{"compound": "Nb₄AsP₃", "space_group": "Pc, no. 7", "system": "neutral missing arsenic atom (v_{As}), supercell of 32 atoms", "method": "WC", "remark": "doubtful", "theoretical energy separation between the highest filled and lowest empty states [eV]": 0.000}
{"compound": "Cd₃STe₂", "space_group": "P3m1, no. 156", "system": "neutral missing cadmium atom (v_{Cd}) (site 5 of 6), supercell of 48 atoms", "method": "vdW-DF2", "theoretical energy separation between the highest filled and lowest empty states [eV]": 0.000}
{"compound": "In₄NPAs₂", "space_group": "Pm, no. 6", "method": "HSE06 hybrid DFT", "theoretical energy separation between the highest filled and lowest empty states [eV]": 0.078}
{"compound": "CsScHgF₆", "space_group": "P312, no. 149", "system": "oxygen dopant on a fluorine site (O_{F}), x_O = 5.56%", "method": "r2SCAN meta-GGA", "theoretical energy separation between the highest filled and lowest empty states [eV]": 1.603}
{"compound": "YbMnSb₂", "space_group": "P4/nmm, no. 129", "system": "lead dopant on an antimony site (Pb_{Sb}) (8-fold site), 1-in-16 replacement", "method": "HSE06 hybrid DFT", "remark": "4f levels left out", "theoretical energy separation between the highest filled and lowest empty states [eV]": 0.000}
{"compound": "Sn₇Ge₉", "space_group": "P1, no. 1", "system": "neutral germanium-on-tin antisite (Ge_{Sn}) (site 4 of 7), supercell of 32 atoms", "method": "r2SCAN0", "theoretical energy separation between the highest filled and lowest empty states [eV]": 0.000}
{"compound": "In₅GaP₆", "space_group": "P2, no. 3", "system": "oxygen dopant on a phosphorus site (O_{P}) (next to 1 Ga and 3 In), 1-in-12 replacement", "method": "HSE06 hybrid DFT", "theoretical energy separation between the highest filled and lowest empty states [eV]": 0.000}
{"compound": "Ir₃In₇", "space_group": "Im3̄m, no. 229", "system": "neutral iridium-on-indium antisite (Ir_{In}) (7-fold site), supercell of 40 atoms", "method": "HSEsol", "remark": "doubtful", "theoretical energy separation between the highest filled and lowest empty states [eV]": 0.069, "net magnetic moment of the simulation cell (spin only) [μB]": 3.995}